DFT results

| formula | space group | method | formation energy [eV atom⁻¹] |
|---|---|---|---|
| Sn2InPd4Sb | Pmm2 | PET-OMat-S (machine-learned potential) | -0.43 |